* P42/mmc PtS(101) on P42/mnm SnO2(100), fit 2: r2SCAN+rVV10 ideal work of separation (W_sep) 0.660 J m-2, shortest film–substrate distance 1.62 angstrom, dipole potential step across the interface -0.743 eV
* cubic PrB6(111) on a trigonal Ni2In3(10-10) substrate: r2SCAN+rVV10 ideal work of separation (W_sep) 1.93 J m-2, shortest film–substrate distance 2.01 angstrom, contact potential difference V_CPD -0.373 eV
* rhombohedral KSmS2(10-11) on a tetragonal CuGaS2(110) substrate: r2SCAN+rVV10 ideal work of separation (W_sep) 0.360 J m-2, shortest film–substrate distance 2.30 angstrom, dipole potential step across the interface -1.53 eV
* trigonal GaPO4(10-12) on a tetragonal Ca4Bi2O(001) substrate: r2SCAN+rVV10 ideal work of separation (W_sep) 1.49 J m-2, shortest film–substrate distance 2.09 angstrom, dipole potential step across the interface 2.68 eV
* cubic Nb3Te(111) on a hexagonal Ru(0001) substrate: r2SCAN+rVV10 ideal work of separation (W_sep) 4.24 J m-2, shortest film–substrate distance 2.55 angstrom, contact potential difference V_CPD -1.41 eV
* cubic NdZn(111) on a trigonal Ag2BaS2(0001) substrate: r2SCAN+rVV10 (remark: this method failed a lab check: work of separation) ideal work of separation (W_sep) 2.76 J m-2
* cubic YZn(110) on a cubic ScSb(100) substrate: r2SCAN+rVV10 ideal work of separation (W_sep) 1.59 J m-2, shortest film–substrate distance 2.76 angstrom, contact potential difference V_CPD -0.580 eV
* cubic LaN(100) on an orthorhombic GeAsSe(001) substrate: r2SCAN+rVV10 ideal work of separation (W_sep) 0.620 J m-2, shortest film–substrate distance 3.25 angstrom, dipole potential step across the interface -1.54 eV
* orthorhombic Sr2PdO3(001) on a cubic InP(110) substrate: r2SCAN+rVV10 ideal work of separation (W_sep) 0.704 J m-2, shortest film–substrate distance 2.21 angstrom, dipole potential step across the interface -2.40 eV
* Pnma ZrGe(001) on P-6m2 WC(10-11): r2SCAN+rVV10 ideal work of separation (W_sep) 3.47 J m-2, shortest film–substrate distance 2.33 angstrom, contact potential difference V_CPD -0.401 eV
* Fm-3m CeO2(111) on P63/mmc BN(0001): r2SCAN+rVV10 ideal work of separation (W_sep) 0.365 J m-2, shortest film–substrate distance 1.56 angstrom, dipole potential step across the interface -0.674 eV
* cubic SrN2O6(110) on a cubic GaAs(110) substrate, fit 2: r2SCAN+rVV10 ideal work of separation (W_sep) 0.325 J m-2, shortest film–substrate distance 2.11 angstrom, dipole potential step across the interface -0.482 eV
* hexagonal PdTe(10-10) on a monoclinic Cu6Sn5(100) substrate: r2SCAN+rVV10 ideal work of separation (W_sep) 1.30 J m-2, shortest film–substrate distance 2.51 angstrom, contact potential difference V_CPD 0.393 eV
* R-3m Sb(0001) on Fm-3m CaTe(100): r2SCAN+rVV10 (remark: this method failed a lab check: work of separation) ideal work of separation (W_sep) 0.323 J m-2
* trigonal CaZn2P2(0001) on a rhombohedral MoS2(0001) substrate: r2SCAN+rVV10 ideal work of separation (W_sep) 0.381 J m-2, shortest film–substrate distance 2.80 angstrom, dipole potential step across the interface 0.0972 eV
* cubic TiN(100) on a cubic ZrRu(100) substrate, fit 4: r2SCAN+rVV10 ideal work of separation (W_sep) 2.80 J m-2, shortest film–substrate distance 2.08 angstrom, contact potential difference V_CPD -1.17 eV
* tetragonal ZnF2(100) on a tetragonal BaTiO3(110) substrate: r2SCAN+rVV10 ideal work of separation (W_sep) 1.78 J m-2, shortest film–substrate distance 1.93 angstrom, dipole potential step across the interface 1.07 eV
* tetragonal AgAuF4(100) on a cubic KH(100) substrate: r2SCAN+rVV10 ideal work of separation (W_sep) 0.984 J m-2, shortest film–substrate distance 1.74 angstrom, dipole potential step across the interface 2.88 eV
* Im-3m Na(111) on R-3m MoB2(10-14): r2SCAN+rVV10 ideal work of separation (W_sep) 1.43 J m-2, shortest film–substrate distance 2.61 angstrom, contact potential difference V_CPD -2.11 eV
* hexagonal NdGa2(10-12) on a trigonal BaMg2P2(10-11) substrate: r2SCAN+rVV10 (remark: this method failed a lab check: work of separation) ideal work of separation (W_sep) 1.09 J m-2
* Fd-3m Si(110) on Fm-3m Tl2PtCl6(110), fit 2: r2SCAN+rVV10 ideal work of separation (W_sep) 1.26 J m-2, shortest film–substrate distance 2.12 angstrom, dipole potential step across the interface -0.357 eV
* cubic ZnSe2(100) on a cubic KCl(100) substrate: r2SCAN+rVV10 ideal work of separation (W_sep) 0.258 J m-2, shortest film–substrate distance 3.30 angstrom, dipole potential step across the interface 0.593 eV
* orthorhombic AgCuS(100) on a cubic Ge(111) substrate, fit 2: r2SCAN+rVV10 ideal work of separation (W_sep) 1.29 J m-2, shortest film–substrate distance 2.33 angstrom, dipole potential step across the interface -0.366 eV
* Fm-3m TiN(100) on R-3m TlBiS2(10-14): r2SCAN+rVV10 (remark: this method failed a lab check: work of separation) ideal work of separation (W_sep) 1.05 J m-2